{"formula": "NbNiAs", "sg": "Pnma", "case": "(001) slab, film thickness 10.8 Å", "xc": "BLYP", "work function [eV]": 3.49}